[ωB97M-V//ωB97X-D3(BJ)] gas-phase dissociative ionization e⁻ + InF3(thf) → InF2(thf)⁺ + F + 2 e⁻, thf: tetrahydrofuran (remark: not checked against measurements): thermochemical onset at 0 K = 11.96 eV
[PBE0-D3(BJ)//ωB97X-D3(BJ)] gas-phase dissociative ionization e⁻ + IrCp(C2H4)(CO) → Ir(C2H4)(CO) + Cp⁺ + 2 e⁻ (remark: not checked against measurements): thermochemical onset at 0 K = 12.41 eV
[r²SCAN-D4//ωB97X-D3(BJ)] the gas-phase dissociative electron attachment e⁻ + CH3CF2CH3 → CH3CF2CH2 + H⁻, parent molecule: 2,2-difluoropropane (remark: not checked against measurements): thermochemical onset at 0 K = 3.54 eV
[r²SCAN-D4//ωB97X-D3(BJ)] gas-phase dissociative electron attachment e⁻ + InH(NEtMe) → In(NEtMe) + H⁻ (remark: not checked against measurements): thermochemical onset at 0 K = 0.50 eV
[ωB97M-V//ωB97X-D3(BJ)] the gas-phase dissociative electron attachment e⁻ + BeBr2 → BeBr + Br⁻ (remark: not checked against measurements): thermochemical onset at 0 K = 1.63 eV
[CCSD(T)//ωB97X-D3(BJ)] the gas-phase dissociative ionization e⁻ + InH3(py) → InH3⁺ (as loosely held pieces) + pyridine + 2 e⁻, py: pyridine (remark: not checked against measurements): thermochemical onset at 0 K = 10.48 eV
[CCSD(T)//ωB97X-D3(BJ)] gas-phase ion-pair formation e⁻ + iPr-fmd → (CH3)2CHNCHN⁻ + iPr⁺ + e⁻, parent molecule: the neutral radical of the N,N'-diisopropylformamidinato ligand (remark: not checked against measurements): thermochemical onset at 0 K = 8.75 eV
[ωB97M-V//ωB97X-D3(BJ)] electron-attachment-induced cleavage of vapor-phase SiClBrI2 into neutral SiClI2 and the atomic bromine anion (remark: not checked against measurements): thermochemical onset at 0 K = 0.44 eV
[r²SCAN-D4//ωB97X-D3(BJ)] gas-phase dissociative ionization e⁻ + PhCN → C7H4N (SMILES N#Cc1[c]cccc1) + H⁺ + 2 e⁻, parent molecule: benzonitrile: thermochemical onset at 0 K = 18.23 eV
[B2GP-PLYP-D3(BJ)//ωB97X-D3(BJ)] the gas-phase dissociative electron attachment e⁻ + CoCl2(NH2) → CoCl2⁻ + NH2 (remark: not checked against measurements; an electronic state is unsure; spin-contaminated): thermochemical onset at 0 K = -1.69 eV
[ωB97M-V//ωB97X-D3(BJ)] the gas-phase dissociative electron attachment e⁻ + SeH(NMe2) → SeH⁻ + NMe2 (remark: not checked against measurements): thermochemical onset at 0 K = -0.10 eV
[PBE0-D3(BJ)//ωB97X-D3(BJ)] gas-phase dissociative ionization e⁻ + AlH2(NMe2) → AlH(NMe2) + H⁺ + 2 e⁻ (remark: not checked against measurements): thermochemical onset at 0 K = 17.07 eV
[PBE0-D3(BJ)//ωB97X-D3(BJ)] appearance of O⁺ from gaseous SnOBr under electron impact (co-products: SnBr + 2 e⁻) (remark: not checked against measurements): thermochemical onset at 0 K = 17.16 eV
[ωB97M-V//ωB97X-D3(BJ)] Cl⁻ + WCl⁺ ion-pair channel of gas-phase WCl2 under electron impact (remark: not checked against measurements; a ground state's spin is unsure): thermochemical onset at 0 K = 8.88 eV
[r²SCAN-D4//ωB97X-D3(BJ)] gas-phase dissociative electron attachment e⁻ + GeMeI2 → GeMeI + I⁻ (remark: not checked against measurements): thermochemical onset at 0 K = -1.32 eV
[B2GP-PLYP-D3(BJ)//ωB97X-D3(BJ)] gas-phase dissociative ionization e⁻ + VO(OMe)2 → V(OMe)2⁺ + O + 2 e⁻ (remark: not checked against measurements): thermochemical onset at 0 K = 13.29 eV
[r²SCAN-D4//ωB97X-D3(BJ)] gas-phase ion-pair formation e⁻ + Hf(OMe)4(PH3) → Hf(OMe)4⁻ + PH3⁺ + e⁻ (remark: not checked against measurements): thermochemical onset at 0 K = 10.40 eV
[CCSD(T)//ωB97X-D3(BJ)] gas-phase dissociative ionization e⁻ + CF3C≡CF → C3F3⁺ + F + 2 e⁻, parent molecule: tetrafluoropropyne: thermochemical onset at 0 K = 13.14 eV
[r²SCAN-D4//ωB97X-D3(BJ)] electron-attachment-induced cleavage of vapor-phase SiFClBr2 into neutral SiClBr2 and the atomic fluorine anion (remark: not checked against measurements): thermochemical onset at 0 K = 3.00 eV
[r²SCAN-D4//ωB97X-D3(BJ)] gas-phase dissociative ionization e⁻ + P(tBu) → P⁺ + tBu + 2 e⁻ (remark: not checked against measurements): thermochemical onset at 0 K = 12.88 eV
[PBE0-D3(BJ)//ωB97X-D3(BJ)] the gas-phase dissociative ionization e⁻ + ZrCl4(NH3) → ZrCl3(NH3) + Cl⁺ + 2 e⁻ (remark: not checked against measurements): thermochemical onset at 0 K = 17.70 eV
[r²SCAN-D4//ωB97X-D3(BJ)] OH⁻ + Lu DEA channel of gaseous Lu(OH) (remark: not checked against measurements; an atom's spin-orbit lowering may be too small): thermochemical onset at 0 K = 4.20 eV
[r²SCAN-D4//ωB97X-D3(BJ)] gas-phase dissociative ionization e⁻ + AlBr3(NCMe) → AlBr2(NCMe) + Br⁺ + 2 e⁻, NCMe: acetonitrile (remark: not checked against measurements): thermochemical onset at 0 K = 16.24 eV
[r²SCAN-D4//ωB97X-D3(BJ)] dissociative electron attachment to gas-phase Bi(OH)3 producing Bi(OH)2⁻ and OH (remark: not checked against measurements): thermochemical onset at 0 K = 2.09 eV
[r²SCAN-D4//ωB97X-D3(BJ)] appearance of O⁺ from gaseous CrOBr2 under electron impact (co-products: CrBr2 + 2 e⁻) (remark: not checked against measurements): thermochemical onset at 0 K = 18.90 eV
[B2GP-PLYP-D3(BJ)//ωB97X-D3(BJ)] gas-phase dissociative electron attachment e⁻ + Si2H5(NiPr2) → SiH3SiH2NCH(CH3)2⁻ + iPr, parent molecule: (diisopropylamino)disilane (remark: not checked against measurements): thermochemical onset at 0 K = 1.34 eV
[r²SCAN-D4//ωB97X-D3(BJ)] the gas-phase dissociative ionization e⁻ + CH2ClBr → CH2Br⁺ + Cl + 2 e⁻: thermochemical onset at 0 K = 12.01 eV
[ωB97M-V//ωB97X-D3(BJ)] H⁻ + SiH3SiHCl⁺ ion-pair channel of gas-phase Si2H5Cl under electron impact, parent molecule: chlorodisilane (remark: not checked against measurements): thermochemical onset at 0 K = 10.27 eV
[r²SCAN-D4//ωB97X-D3(BJ)] gas-phase dissociative ionization e⁻ + GeMe2(OMe) → GeMe2⁺ + OCH3 + 2 e⁻ (remark: not checked against measurements): thermochemical onset at 0 K = 10.41 eV
[PBE0-D3(BJ)//ωB97X-D3(BJ)] gas-phase ion-pair formation e⁻ + Zr(OMe) → Zr⁺ + OCH3⁻ + e⁻ (remark: not checked against measurements; an atom's spin-orbit lowering may be too small): thermochemical onset at 0 K = 9.66 eV
[PBE0-D3(BJ)//ωB97X-D3(BJ)] electron-attachment-induced cleavage of vapor-phase SiClBrI2 into neutral SiBrI2 and the atomic chlorine anion (remark: not checked against measurements): thermochemical onset at 0 K = 0.72 eV
[ωB97M-V//ωB97X-D3(BJ)] appearance of O⁺ from gaseous CrO2Br2 under electron impact (co-products: CrOBr2 + 2 e⁻) (remark: not checked against measurements; unsure, as CCSD(T) disagrees; the double hybrid and the other functionals disagree): thermochemical onset at 0 K = 17.20 eV